Computed values

- IrTa4W3 (Pmmm): r²SCAN imaginary part of the interband dielectric function at 3 eV 16, imaginary part of the interband dielectric function at 5 eV 17
- CuPtSbS2 (Cmc21): HSE theoretical energy gap 0.4 eV
- BaGa2Mg2Sr2 (R-3m): r²SCAN theoretical energy gap 0.0 eV
- KNaPtF6 (P312): HSE theoretical energy gap 5.1 eV
- CaGa2Pd2 (P4/nmm): r²SCAN Ca 3d contribution to N(EF) in states per eV per Ca atom 0.44, Pd 4d contribution to N(EF) in states per eV per Pd atom 0.26, Ga 4s contribution to N(EF) in states per eV per Ga atom 0.072, Ga 4p contribution to N(EF) in states per eV per Ga atom 0.63
- K2ZnPH (P21/m): r2SCAN shifted to the HSE06 gap direct absorption onset at α = 1 μm⁻¹ 2.80 eV, theoretical absorption threshold measured from the band-gap energy 0.13 eV, direct absorption onset at α = 10 μm⁻¹ 2.84 eV, direct-transition absorption coefficient α(589 nm) 0.00 per μm, η_max of an ideal 0.5 μm thick solar cell (direct transitions only) 6.7 %
- Hf5In3 (P4/mmm): r²SCAN Hf 5d contribution to N(EF) in states per eV per Hf atom 0.95, In 5s contribution to N(EF) in states per eV per In atom 0.033, In 5p contribution to N(EF) in states per eV per In atom 0.34
- CrMnRuSn (F-43m): r²SCAN ωp 4.00 eV, r.m.s. Fermi speed 4.96 ×10⁵ m/s, figure of merit ρ0λ 15.9 ×10⁻¹⁶ Ω m², spin polarization of the current 77 %
- Li2AgMnBr6 (P1): r2SCAN+U+rVV10 m(Ag) -0.22 μ_B, m(Mn) 4.35 μ_B
- NaTi4O8 (P-1): r2SCAN+U net spin moment 0.1 μB per atom
- AgCl6Cs2Ga (Fm-3m): r2SCAN+rVV10 hull distance 11 meV/atom, cohesive energy Ec 3.27 eV atom⁻¹, calculated density 4.13 g/cc
- Ag3Ba3Ga8 (Immm): r²SCAN Ba 5p electron count per atom (filled states) 5.9, normalized first moment of the occupied Ba 5p projected density of states about EF -13.45 eV, Ag 4d electron count per atom (filled states) 9.8, normalized first moment of the occupied Ag 4d projected density of states about EF -4.84 eV, Ga 4s electron count per atom (filled states) 1.3, normalized first moment of the occupied Ga 4s projected density of states about EF -6.06 eV
- C8H18MnN16O6 (P-1): r2SCAN+rVV10 incompressibility 26 GPa
- Ag4As3Ba2Sb (P-4m2): r²SCAN Ba 5p electron count per atom (filled states) 6.0, normalized first moment of the occupied Ba 5p projected density of states about EF -13.57 eV, Ag 4d electron count per atom (filled states) 9.8, normalized first moment of the occupied Ag 4d projected density of states about EF -4.73 eV, Sb 5s electron count per atom (filled states) 1.8, normalized first moment of the occupied Sb 5s projected density of states about EF -9.26 eV
- LaPdSb2 (P4/nmm): r2SCAN+rVV10 volume per atom 26 A^3/atom
- MnPt4 (I4/m): r²SCAN average QTAIM charge of Mn 1.11 e, average QTAIM charge of Pt -0.28 e
- MgO4Ru (Pnc2): r²SCAN Ru quadrupolar coupling constant CQ (absolute value) 140 MHz, highest-frequency Ru NQR line 39.4 MHz
- Bi2O6W (Cmc21): r²SCAN mean Bi Bader volume 18.4 Å^3, mean W Bader volume 8.9 Å^3, mean O Bader volume 12.8 Å^3
- AlO3Rb3 (C2/m): r²SCAN incompressibility 42 GPa
- BaCuPdSn2 (P4/nmm): r²SCAN Ba 5p electron count per atom (filled states) 6.0, normalized first moment of the occupied Ba 5p projected density of states about EF -13.36 eV, Pd 4d electron count per atom (filled states) 9.4, normalized first moment of the occupied Pd 4d projected density of states about EF -3.17 eV, Cu 3d electron count per atom (filled states) 9.8, normalized first moment of the occupied Cu 3d projected density of states about EF -2.95 eV
- CuGa3Pd4Y2 (P-4m2): r²SCAN electric field gradient Vzz at Y 3.91 ×10²¹ V/m², Y quadrupolar asymmetry parameter ηQ 0.16, electric field gradient Vzz at Cu -1.14 ×10²¹ V/m², Cu quadrupolar asymmetry parameter ηQ 0.00, Cu quadrupolar coupling constant CQ (absolute value) 6.05 MHz, highest-frequency Cu NQR line 3.02 MHz
- MgZrCu3 (Cmcm): r²SCAN unscreened Drude plasma frequency ħω_p 4.33 eV, smallest principal Drude plasma energy ħω_p 3.74 eV, lowest plasmon energy 13.37 eV, localized surface plasmon resonance quality factor −ε1/ε2 at 633 nm 0.68, opaque-surface solar absorptance α_sol 31 %, luminous transmittance T_lum for a 10 nm thin film 22 %
- AlLa2Sn (Amm2): r²SCAN La 5d contribution to N(EF) in states per eV per La atom 0.70, La 4f contribution to N(EF) in states per eV per La atom 0.047, Al 3p contribution to N(EF) in states per eV per Al atom 0.21, Sn 5s contribution to N(EF) in states per eV per Sn atom 0.008, Sn 5p contribution to N(EF) in states per eV per Sn atom 0.11
- natrochalcite-type H3Mo2NaNi2O10: r2SCAN+U mean Na Bader volume 8.6 Å^3, mean Ni Bader volume 8.9 Å^3, mean Mo Bader volume 10.5 Å^3, mean O Bader volume 14.6 Å^3, mean H Bader volume 1.5 Å^3